Calculated properties

When SnPb2SiGe4 in Amm2 (+1.5% biaxial strain in the (010) plane, other dimensions held) is calculated with LDA (remark: doubtful: the average over energy may be far from the value at the Fermi level itself, and can even change the other way), the density of states within about 0.2 eV of the Fermi level is 0.072 states/eV per atom.
We ran PBE on VWN2 in P-6m2 and found that its density of states within about 0.2 eV of the Fermi level is 0.492 states/eV per atom and its mean Fermi velocity is 4.311 10⁵ m/s.
We ran r2SCAN+rVV10 on titanium trialuminide (TiAl3) in I4/mmm (lattice parameters set to ZrAl3 values) and found that its density of states within about 0.2 eV of the Fermi level is 0.342 states/eV per atom.
When PbGeCSi in R3m is calculated with PBEsol, the density of states within about 0.2 eV of the Fermi level is 0.371 states/eV per atom and the mean Fermi velocity is 9.182 10⁵ m/s.
When W3Nb2 in C2/m (lattice parameters set to W3Mo2 values) is calculated with PBE, the density of states within about 0.2 eV of the Fermi level is 0.457 states/eV per atom.
When AlB2-type holmium diboride (-2% (0001) biaxial strain) is calculated with r²SCAN (remark: doubtful), the density of states within about 0.2 eV of the Fermi level is 0.335 states/eV per atom and the spin polarisation near the Fermi level is -8.24 %.
When MoSiAs in P4/nmm is calculated with PBEsol, the density of states within about 0.2 eV of the Fermi level is 0.571 states/eV per atom.
We ran PBE on Au2SbCl in R3m and found that its density of states within about 0.2 eV of the Fermi level is 0.294 states/eV per atom and its mean Fermi velocity is 6.091 10⁵ m/s.
When GeBi2Te4 in R-3m is calculated with PBE (remark: doubtful), the density of states within about 0.2 eV of the Fermi level is 0.277 states/eV per atom.
When YAsSe2Te2 in P-6m2 is calculated with r2SCAN+SOC, the density of states within about 0.2 eV of the Fermi level is 0.567 states/eV per atom.
When Hf3TiVN5 in Imm2 (ε_[010] = +2%, uniaxial) is calculated with PBEsol (remark: doubtful), the density of states within about 0.2 eV of the Fermi level is 0.543 states/eV per atom.
We ran r²SCAN on CrTi2VC4 in C2/m (+1.6% (100) biaxial strain) and found that its density of states within about 0.2 eV of the Fermi level is 0.491 states/eV per atom, its energy relative to the unstrained cell is 9.009 meV/atom and its mean in-plane stress, positive in tension is 9.454 GPa.
We ran PBE on NiW in R-3m (lattice parameters set to NiFe values) and found that its density of states within about 0.2 eV of the Fermi level is 0.897 states/eV per atom, its mean Fermi velocity is 5.141 10⁵ m/s and its largest spin moment on one atom is 0.000 μB.
We ran WC on CaCu5-type YCu5 in P6/mmm and found that its density of states within about 0.2 eV of the Fermi level is 0.553 states/eV per atom.
We ran PBE on Hf2Ti2VSi3 in Pm (+1.5% biaxial strain in the (010) plane, other dimensions held) and found that its density of states within about 0.2 eV of the Fermi level is 0.685 states/eV per atom, its spin polarisation near the Fermi level is 3.23 %, its largest spin moment on one atom is 0.501 μB, its energy relative to the unstrained cell is 6.877 meV/atom and its mean in-plane stress, positive in tension is 4.280 GPa.
We ran LDA on Ta2VC3 in Immm and found that its density of states within about 0.2 eV of the Fermi level is 0.415 states/eV per atom.